Al2O3/Al0.25Ga0.75N(0001), Al atom (bonded to 4 O at 1.73 to 1.81 Å; 2.2 Å from the defect's centre; 2.6 Å into the amorphous Al2O3 from the interface at the Ga face (0001) of Al0.25Ga0.75N) at an O vacancy (charge +2; 3.0 Å into the amorphous Al2O3 from the interface at the Ga face (0001) of Al0.25Ga0.75N) in a stack | r2SCAN ΔSCF on HSE06 geometries (remark: atoms' shifts narrowly missed their lab check; one small model of the interface; the glass has partly ordered; the frozen core made Al's shifts 12% off in test molecules; includes this model's interface dipole) | core-level Al 2p binding-energy shift (relative to the mean line inside the Al0.25Ga0.75N without the defect) 1.74 eV
SiO2 on polar-face Al0.25Ga0.75N, Al atom (bonded to 1 O at 1.81 Å and 3 N at 1.90 to 1.93 Å; bonded to the added O; 1.3 Å into the Al0.25Ga0.75N from the interface at the N face (000-1) of Al0.25Ga0.75N) at an N dangling bond (backed by two Al and one Ga) with O in place of the N (charge 0; 1.0 Å into the Al0.25Ga0.75N from the interface at the N face (000-1) of Al0.25Ga0.75N) in a stack | r2SCAN ΔSCF on HSE06 geometries (remark: atoms' shifts narrowly missed their lab check; one small model of the interface; the frozen core made Al's shifts 12% off in test molecules) | core-level Al 2p binding-energy shift (relative to the same atom without the defect) 0.32 eV
corundum (Al2O3), Zr-Zr pair (Zr_{Al}–Zr_{Al}), charge -2, atom: Al with 6 O at 1.72 to 2.07 Å, 3.3 Å from the defect | PBEsol ΔSCF on r2SCAN geometries (remark: such values missed their lab check, which had only other elements) | core-level Al 2p binding-energy shift (relative to the perfect crystal) -1.20 eV